DFT results

O_i in low-density a-InGaZnO$_4$ (ρ = 4.75 g/cm³) (site with a peroxide configuration at q = 0, O–Ga = 1.91 Å and O–In = 2.21 Å on one O, O–Zn = 2.06 Å and O–In = 2.22 Å on the other) was studied in DFT-r2SCAN (remark: a learned potential made the glass; not checked against measurements, and a related check on crystals missed; a single hole may be bound too weakly; one site in one model; a lower form of another sort isn't counted), where its correlation energy U including structural relaxation equals 0.09 eV. Within HISS, interstitial H near the interface of pseudomorphic Al0.5Ga0.5N on GaN(0001) (5.3 Å into the GaN from interface 1, the Ga face, (0001), of GaN against Al0.5Ga0.5N, bonded to 1 N at charge +1, bonded to 3 Ga at charge -1) (remark: one site in one model; the same calculation in HSE06 missed its lab check) is found to have a spacing of the (q/q−1) and (q+1/q) charge transition levels, U_eff = ε(q/q−1) − ε(q+1/q), at q = 0 of -1.92 eV. a regular Si atom (as a self-trapping site) near the interface of monoclinic HfO2(001) on amorphous SiO2 (d = 0.6 Å from interface 1 into a-SiO$_2$, local coordination 4 × O) was studied in DFT-r2SCAN (remark: one site in one model; the carrier is trapped on other atoms nearby; the same calculation in HSE06 missed its lab check), where its spacing of the (q/q−1) and (q+1/q) charge transition levels, U_eff = ε(q/q−1) − ε(q+1/q), at q = +1 equals 0.04 eV and its spacing of the (q/q−1) and (q+1/q) charge transition levels, U_eff = ε(q/q−1) − ε(q+1/q), at q = 0 equals 4.47 eV. interstitial carbon close to the interface of SiO$_2$ with the (11$\bar{2}$0) face of 4H-SiC (6.4 Å into the 4H-SiC from interface 1, bonded to 1 C + 2 Si at charge +2, bonded to 1 C + 3 Si at charge -2) was studied in DFT-r2SCAN (remark: one site in one model; the same calculation in HSE06 missed its lab check), where its spacing of the (q/q−1) and (q+1/q) charge transition levels, U_eff = ε(q/q−1) − ε(q+1/q), at q = +1 equals 0.62 eV, its spacing of the (q/q−1) and (q+1/q) charge transition levels, U_eff = ε(q/q−1) − ε(q+1/q), at q = 0 equals 0.90 eV and its spacing of the (q/q−1) and (q+1/q) charge transition levels, U_eff = ε(q/q−1) − ε(q+1/q), at q = -1 equals 0.28 eV. Within DFT-HSE06, O interstitial in amorphous In-Ga-Zn-O (In:Ga:Zn = 2:3:1) (at a site where it rests at charge 0 as a peroxide ion, with O bonded to Ga at 2.11 Å, In at 2.20 Å, In at 2.54 Å, and O bonded to Ga at 2.16 Å, In at 2.17 Å, In at 2.48 Å) (remark: a learned potential made the glass; not checked against measurements, and a related check on crystals missed; a single hole may be bound too weakly; one site in one model; includes a lasting rearrangement of the glass; a lower form of another sort isn't counted) is found to have a correlation energy U including structural relaxation of -0.94 eV. Within HISS, V_Si near the SiO$_2$/Si(001) interface, model 3 (0.6 Å inside Si, measured from interface 2, 2 O + 2 Si bonded) (remark: one site in one model; includes a wider rearrangement of the stack; not converged with the cell's size; the same calculation in HSE06 missed its lab check) is found to have a spacing of the (q/q−1) and (q+1/q) charge transition levels, U_eff = ε(q/q−1) − ε(q+1/q), at q = +1 of 1.39 eV, a spacing of the (q/q−1) and (q+1/q) charge transition levels, U_eff = ε(q/q−1) − ε(q+1/q), at q = 0 of 1.74 eV and a spacing of the (q/q−1) and (q+1/q) charge transition levels, U_eff = ε(q/q−1) − ε(q+1/q), at q = -1 of -0.75 eV. Within DFT-r2SCAN, an interstitial O2 molecule in amorphous Ga-Zn oxide (Ga:Zn = 1:2) (at a site beside a void where it rests at charge 0 as a triplet O2 molecule, with O bonded to no metal, and O bonded to Zn at 2.48 Å) (remark: a learned potential made the glass; not checked against measurements, and a related check on crystals missed; one site in one model; includes a lasting rearrangement of the glass) is found to have a correlation energy U including structural relaxation of -0.03 eV. Within HSE06 (relaxed in HSE06), nitrogen substituting for oxygen in amorphous indium gallium zinc oxide (In:Ga:Zn = 1:1:2) (O site, original bond lengths Ga–O 1.92 Å, Zn–O 1.94 and 2.03 Å, In–O 2.20 Å) (remark: a learned potential made the glass; not checked against measurements, and a related check on crystals missed; one site in one model) is found to have a correlation energy U including structural relaxation of -0.11 eV.